Simulation summary

We ran r2SCAN+rVV10 on rock-salt ScBi (space group Fm-3m) and found that its ΔH<sub>f</sub> is -0.86 eV per atom. When TiCl3 (space group C2/c) is calculated with r2SCAN+U+rVV10, the ΔH<sub>f</sub> is -1.90 eV per atom. In experiments on TiCl3 (phase not stated), the formation enthalpy is -721.7 kJ/mol (298.15 K). We ran r2SCAN on melilite-type Sr<sub>2</sub>ZnGe<sub>2</sub>OS<sub>6</sub> and found that its ΔH<sub>f</sub> is -1.45 eV per atom. When spinel Lu<sub>2</sub>MgS<sub>4</sub> is calculated with r2SCAN, the ΔH<sub>f</sub> is -2.15 eV per atom. When CsGdCdTe<sub>3</sub> (space group Cmcm) is calculated with r2SCAN+rVV10, the ΔH<sub>f</sub> is -1.29 eV per atom. We ran r2SCAN on scheelite-type lead molybdate and found that its ΔH<sub>f</sub> is -1.97 eV per atom. Measurements on it find a formation enthalpy of -1.817 eV/atom (wulfenite, 298.15 K). When rhombohedral Ag6 F12 Ru1 (space group R-3) is calculated with r2SCAN, the ΔH<sub>f</sub> is -1.47 eV per atom. We ran r2SCAN+rVV10 on MgHg<sub>2</sub>Cd<sub>2</sub>Te<sub>5</sub> (space group I-4m2) and found that its ΔH<sub>f</sub> is -0.47 eV per atom. When Sr<sub>2</sub>(NO<sub>3</sub>)(OH)<sub>3</sub> (space group P-62m) is calculated with r2SCAN, the ΔH<sub>f</sub> is -1.69 eV per atom. When BaGa<sub>2</sub>SiSe<sub>6</sub> (space group P1) is calculated with r2SCAN+rVV10, the ΔH<sub>f</sub> is -1.05 eV per atom. When tetragonal magnesium cobalt hydride is calculated with r2SCAN, the ΔH<sub>f</sub> is -0.30 eV per atom. Experiment gives it a formation enthalpy of -215 kJ/mol. When Zn<sub>3</sub>Ga<sub>2</sub>Te<sub>6</sub> (space group C2) is calculated with r2SCAN+rVV10, the ΔH<sub>f</sub> is -0.47 eV per atom. We ran r2SCAN+rVV10 on gold difluoride (space group Immm) and found that its ΔH<sub>f</sub> is -0.92 eV per atom. When strontium hypophosphite (space group C2/c) is calculated with r2SCAN+rVV10, the ΔH<sub>f</sub> is -1.66 eV per atom. When NiCrF<sub>6</sub> (space group R-3) is calculated with r2SCAN+U, the ΔH<sub>f</sub> is -2.53 eV per atom. When x-Ca2SiO4 (space group P21/c) is calculated with r2SCAN, the ΔH<sub>f</sub> is -3.31 eV per atom. Experimentally, Ca2SiO4 (β (larnite), P21/c) has a formation enthalpy of -2304.8 kJ/mol, or -3.4125 eV/atom (298 K). When Ga<sub>2</sub>Ti<sub>2</sub>O<sub>7</sub> (space group P2<sub>1</sub>/c) is calculated with r2SCAN, the ΔH<sub>f</sub> is -2.67 eV per atom. When Cs<sub>2</sub>LiInCl<sub>6</sub> (space group R-3m) is calculated with r2SCAN+rVV10, the ΔH<sub>f</sub> is -2.04 eV per atom. We ran r2SCAN on MgCd<sub>3</sub>O<sub>4</sub> (space group P-43m) and found that its ΔH<sub>f</sub> is -1.58 eV per atom. We ran r2SCAN+rVV10 on tungsten hexachloride (space group P-3m1) and found that its ΔH<sub>f</sub> is -1.12 eV per atom. Experimentally, WCl6 (R-3) has a formation enthalpy of -602.5 kJ/mol (298 K). When As2O5 (space group P41212) is calculated with r2SCAN, the ΔH<sub>f</sub> is -1.21 eV per atom. In the lab, As2O5 (P212121) shows a formation enthalpy of -1.35 eV/atom (291 K). When BaEu<sub>2</sub>PdO<sub>5</sub> (space group P4/mbm) is calculated with r2SCAN, the ΔH<sub>f</sub> is -2.56 eV per atom. When EuCuSeF (space group P4/nmm) is calculated with r2SCAN, the ΔH<sub>f</sub> is -2.20 eV per atom. We ran r2SCAN+U on high-pressure vanadyl pyrophosphate and found that its ΔH<sub>f</sub> is -2.47 eV per atom.